a 2-atom Ir cluster on Si(100)-(2×1), with one F on each dimer atom, lowest form found, including any reaction with the surface
functional: r²SCAN+rVV10
remark: this method missed its lab check; an atom lies within the surface; it reacts with the surface, and a lower structure may well be missing
energy gain per atom on clustering of isolated adatoms (positive if clustering is favourable): 0.14 eV
formation energy per metal atom (reference: bulk metal): 1.28 eV
cohesive energy per atom of the adsorbed cluster, including its bonding to the surface, vs. free atoms (positive = bound): 6.30 eV